Computed values

## CaPbSe2 in R-3m, #166
HSE06 with spin-orbit coupling where it matters, averaged at 300 K results
⟨mh*⟩ (HSE06): 0.27 m_e

## YSc2N3 in P-3m1, #164
HSE06 with spin-orbit coupling where it matters, averaged at 300 K, over all directions results
⟨mh*⟩ (HSE06): 0.49 m_e

## TlErSe2 in R-3m, #166
HSE06 with spin-orbit coupling where it matters, averaged at 300 K results
remark: without spin-orbit coupling
⟨mh*⟩ (HSE06): 0.26 m_e

## Li2Ca4SbAsO2 in P4/mmm, carriers: both
HSE06 with spin-orbit coupling where it matters, averaged at 300 K, over all directions results
⟨mh*⟩ (HSE06): 0.21 m_e

## Cs5Ag2PO4 in P-42m, carriers: holes
HSE06 with spin-orbit coupling where it matters, averaged at 300 K, over all directions results
⟨mh*⟩ (HSE06): 0.81 m_e

## Ag3Ge5P6 in I-43m, #217, carriers: holes
HSE06 with spin-orbit coupling where it matters, averaged at 300 K, over all directions results
⟨mh*⟩ (HSE06): 0.66 m_e

## Mg2ZnBN3 in P63/mmc, #194
HSE06 with spin-orbit coupling where it matters, averaged at 300 K, over all directions results
⟨mh*⟩ (HSE06): 0.89 m_e

## AlSiP in P3m1, #156
HSE06 with spin-orbit coupling where it matters, averaged at 300 K, over all directions results
⟨mh*⟩ (HSE06): 0.58 m_e

## MgZn2P2 in P-3m1, #164
HSE06 with spin-orbit coupling where it matters, averaged at 300 K results
⟨mh*⟩ (HSE06): 0.81 m_e

## Hf(SO4)2 in P-3m1, #164
HSE06 with spin-orbit coupling where it matters, averaged at 300 K, over all directions results
⟨mh*⟩ (HSE06): 8.34 m_e

## Cd(ClO4)2 in P-3m1, #164
HSE06 with spin-orbit coupling where it matters, averaged at 300 K, over all directions results
⟨mh*⟩ (HSE06): 10.10 m_e

## CdZnSe2 in I-42d, carriers: both
HSE06 with spin-orbit coupling where it matters, averaged at 300 K results
⟨mh*⟩ (HSE06): 0.67 m_e